Within r2SCAN meta-GGA, calcium metagermanate perovskite [Pnma] is found to have a max. principal κ_L (300 K, BTE, r2SCAN) of 9.24 W/(m K).